Simulation summary

The (011) surface of Na2CrO4·4H2O (P21/c) (ending in H over H and Na2O3) was studied in r2SCAN, where its height of occupied surface states above the valence-band maximum (VBM) equals 0.63 eV, its unoccupied surface-state depth (Ec − Ess) equals 0.14 eV and its isotropic part of the surface stress tensor (positive for tension) equals 0.3 N/m. A (001) slab of barium yttrium silver selenide (BaYAgSe3) (Cmcm) (a half layer of BaAgSe termination above Se) was studied in r2SCAN+rVV10, where its height of occupied surface states above the valence-band maximum (VBM) equals 0.19 eV and its isotropic part of the surface stress tensor (positive for tension) equals 0.0 N/m. the BaPb2C2O6F2 (01-12) surface (R-3m) (F termination above PbO and C) was studied in r2SCAN+rVV10, where its height of occupied surface states above the valence-band maximum (VBM) equals 0.24 eV, its unoccupied surface-state depth (Ec − Ess) equals 0.41 eV and its isotropic part of the surface stress tensor (positive for tension) equals 0.5 N/m. Within r2SCAN, the 10H-ZnS (21-30) surface (ZnS (out of Zn3S3) termination above a half layer of Zn4S4, Zn2S2 (out of Zn3S3) and Zn3S3) is found to have a height of occupied surface states above the valence-band maximum (VBM) of 0.72 eV, an unoccupied surface-state depth (Ec − Ess) of 0.31 eV and an isotropic part of the surface stress tensor (positive for tension) of 0.1 N/m. Within r2SCAN, the BiMgO5As (01-1) surface (P-1) (O termination above O) is found to have a height of occupied surface states above the valence-band maximum (VBM) of 0.51 eV and an isotropic part of the surface stress tensor (positive for tension) of 0.2 N/m. The (100) surface of GdTi2O5 (Pbam) (ending in 2 O over Gd) was studied in r2SCAN+U, where its height of occupied surface states above the valence-band maximum (VBM) equals 0.14 eV and its isotropic part of the surface stress tensor (positive for tension) equals -2.7 N/m. The (01-12) surface of ilmenite-type MgGeO3 (R-3) (ending in O over O and Mg) was studied in r2SCAN, where its height of occupied surface states above the valence-band maximum (VBM) equals 0.60 eV, its unoccupied surface-state depth (Ec − Ess) equals 0.37 eV and its isotropic part of the surface stress tensor (positive for tension) equals 0.8 N/m. the monazite-type YPO4 (011) surface (O termination above O and YP) was studied in r2SCAN, where its height of occupied surface states above the valence-band maximum (VBM) equals 0.27 eV and its isotropic part of the surface stress tensor (positive for tension) equals 1.9 N/m.